| formula | space group | functional | remark | highest-frequency Γ mode without LO–TO splitting [cm^-1] |
|---|---|---|---|---|
| lead cadmium sulfide Pb₄CdS₅ | R-3m | r²SCAN | without LO-TO splitting | 245 |
| CaIr₂SiGe | I4mm | HSE06 | without LO-TO splitting | 411 |